purple plague [Fm-3m, cubic], Ar trapped at a vacancy of Au, Ar in 8-fold Al coordination; RPBE on rescaled r2SCAN geometries (remark: not checked against measurements); interstitial Ar–vacancy binding energy without zero-point correction (positive = attractive): 1.94 eV; energy released when the vacancy captures an interstitial Ar atom (positive if exothermic, with r²SCAN zero-point correction): 1.95 eV
AlIr [Pm-3m, cubic], Ar trapped at a vacancy of Ir, Ar coordination: 8 Al + 6 Ir; r²SCAN (remark: not checked against measurements; the real crystal is probably full of vacancies, unlike this ideal one; the small cell strains the interstitial, raising its energy); interstitial Ar–vacancy binding energy without zero-point correction (positive = attractive): 6.96 eV; E_b of interstitial Ar to the vacancy (with ZPE, E_b > 0 for attraction): 6.99 eV
Mo3Al [Pm-3n], Ar trapped at a vacancy of Al, Ar next to 12 Mo; r2SCAN+rVV10 on rescaled r2SCAN geometries (remark: not checked against measurements); interstitial Ar–vacancy binding energy without zero-point correction (positive = attractive): 6.32 eV; energy released when the vacancy captures an interstitial Ar atom (positive if exothermic, with r²SCAN zero-point correction): 6.35 eV
titanium trialuminide [I4/mmm, tetragonal], Ar trapped at a vacancy of Al, energetically preferred site on the aluminum sublattice, argon adjacent to 4 Ti and 8 Al; r²SCAN (remark: not checked against measurements; the lowest interstitial has a host atom off its site, which may take a high barrier to reach; in the undisturbed crystal it would dissolve less, bind to vacancies much more strongly and perhaps move faster); interstitial Ar–vacancy binding energy without zero-point correction (positive = attractive): 4.65 eV; E_b of interstitial Ar to the vacancy (with ZPE, E_b > 0 for attraction): 4.65 eV